{"formula": "monoclinic Al₃VO₆", "sg": "Cm, no. 8", "xc": "r²SCAN", "remark": "doubtful: the cell and its end members may not have kept one structure", "energy of mixing from Al2O3 and V2O3 in the C2/m structure [meV/atom]": 17.22}